Computed values

We ran DFT-r2SCAN on GaNbHfC in P-6m2, hexagonal and found that its volume per atom is 15 Å³ per atom. When Cu3ScO6 in Cmmm, orthorhombic (uniaxially strained by -0.5% along [010]) is calculated with DFT-PBEsol, the volume per atom is 10 Å³ per atom. We ran DFT (LDA) on LuSiO in R-3m, rhombohedral and found that its volume per atom is 16 Å³ per atom. When PtSnS4 in P-4m2, tetragonal is calculated with DFT-PBEsol, the volume per atom is 22 Å³ per atom.